First-principles data

- Si substituting for C close to the interface between SiO₂ and 4H-SiC(11-20), 0.3 Å into the 4H-SiC from interface 2, at a site bonded to 1 O + 3 Si: TASK (remark: one site in one model; a metastable level in HSE06; includes a wider rearrangement of the stack; its depth differs with its charge; the same calculation in HSE06 missed its lab check) trap energy E_T − E_V for the -1/-2 transition, with E_V of 4H-SiC 2.52 eV